Calculated properties

Compound & System & Theory & Remark & Relative enthalpy at 298 K (vs. separated reactants) [kJ mol⁻¹] \\
\hline
precursor complex for gas-phase oxidative addition, Ir(Me-amd)(CO)2 + SiH2Cl2 → IrH(Me-amd)(SiHCl2)(CO)2 & singlet; Me-amd: N,N'-dimethylacetamidinate & r2SCAN-D4//ωB97X-D3(BJ) & not checked against measurements & -21.6 \\
the reactant complex of the gas-phase protolysis Ti(OH)2I2 + H2O → Ti(OH)3I + HI & singlet & ωB97M-V//ωB97X-D3(BJ) & not checked against measurements & -46.2 \\
the reactant complex of the gas-phase abstraction CrO2Cl2 + CH3 → CrO2Cl + CH3Cl & doublet & PBE0-D3(BJ)//ωB97X-D3(BJ) & not checked against measurements & -0.5 \\
pre-reactive complex for the protonolysis reaction GeCl4 + HN(CH3)2 → GeCl3N(CH3)2 + HCl in the gas phase & singlet & r2SCAN-D4//ωB97X-D3(BJ) & not checked against measurements & -37.0 \\
intermediate of the gas-phase reaction Ru(C2H5)Cp(CO)2 + Si(NH2)(OSiH3)3 → Ru(NHSi(OSiH3)3)Cp(CO)2 + C2H6 & singlet, in which the incoming O or N is bound to a CO's carbon; second reactant: a molecular model of an amino group on oxide; surface modeled: silicon oxynitride & r2SCAN-D4//ωB97X-D3(BJ) & not checked against measurements & 41.2 \\
the reactant complex of the gas-phase protolysis Rh(NH2)3F3 + NH3 → Rh(NH2)4F2 + HF & doublet & r2SCAN-D4//ωB97X-D3(BJ) & not checked against measurements; spin-contaminated & -49.6 \\
pre-reactive complex for the protonolysis reaction NiCl2 + PH3 → Ni(PH2)Cl + HCl in the gas phase & triplet & PBE0-D3(BJ)//ωB97X-D3(BJ) & not checked against measurements & -88.9 \\
product complex for the gas-phase ligand-exchange reaction WBr5 + AlCl3 → WBr4Cl + AlBrCl2 & doublet & ωB97M-V//ωB97X-D3(BJ) & not checked against measurements; strong spin-orbit coupling is left out & -101.0 \\
reactant complex of the gas-phase protolysis Ir(cod)Cp + HI → Ir(cod)I + CpH & singlet; cod: 1,5-cyclooctadiene & ωB97M-V//ωB97X-D3(BJ) & not checked against measurements & -26.1 \\
product complex for the gas-phase ligand-exchange reaction TiBr4 + In(CH3)3 → Ti(CH3)Br3 + In(CH3)2Br & singlet & r2SCAN-D4//ωB97X-D3(BJ) & not checked against measurements & -60.4 \\
the product complex of the gas-phase ligand exchange Ru(C2H5)Cp(CO)2 + TiCl4 → RuCpCl(CO)2 + Ti(C2H5)Cl3 & singlet & PBE0-D3(BJ)//ωB97X-D3(BJ) & not checked against measurements & 15.9 \\
product complex of the gas-phase reaction Al(N(CH3)2)3 + Si2H6 → Al(N(CH3)2)2(SiH3) + SiH3N(CH3)2 (silylation) & singlet & PBE0-D3(BJ)//ωB97X-D3(BJ) & not checked against measurements & -67.6 \\
pre-reactive complex for the protonolysis reaction WBr5 + H2O2 → W(OOH)Br4 + HBr in the gas phase & doublet & PBE0-D3(BJ)//ωB97X-D3(BJ) & not checked against measurements; strong spin-orbit coupling is left out & -54.6 \\
product complex for the gas-phase ligand-exchange reaction TaF5 + SiCl(CH3)3 → TaClF4 + SiF(CH3)3 & singlet & PBE0-D3(BJ)//ωB97X-D3(BJ) & not checked against measurements & -66.1 \\
pre-reactive complex for the protonolysis reaction TiH2F2 + H2 → TiH3F + HF in the gas phase & singlet & PW6B95-D3(BJ)//ωB97X-D3(BJ) & not checked against measurements & -0.6 \\
reactant complex of the gas-phase protolysis Cu(iPr-amd) + H2O2 → Cu(OOH) + HiPr-amd & singlet; HiPr-amd: N,N'-diisopropylacetamidine, iPr-amd: N,N'-diisopropylacetamidinate & PW6B95-D3(BJ)//ωB97X-D3(BJ) & not checked against measurements & -92.2 \\